Calculated properties

formula, space group, system, functional, remark, result
Ag1 Cs1 F6 Rb1 Sc1, R3, -, DFT (LDA), doubtful, hole conductivity effective mass (directional harmonic mean) 2.258 m0
AuGaSe2, P42/m, "(101) surface, 17.6 Å film", DFT (r2SCAN), -, ionisation energy 6.1 eV
Fe1 Mn1 Ni5 Pt1, Pmmm, "Mo substituting for Mn (Mo_Mn), on 1 of 4 sublattice sites", DFT (r2SCAN), -, "cell parameter a 3.588 Å; cell length b 5.132 Å; cell length c 5.134 Å; ⟨dNN⟩ (dopant site, 12-fold coordination) 2.563 Å; ΔV/V (per-atom volumes) 0.672 %"
Cu3 Ir2 (10-11), R-3m, 6.9 Å thick layer, DFT (LDA), -, calculated energy gap 0.0 eV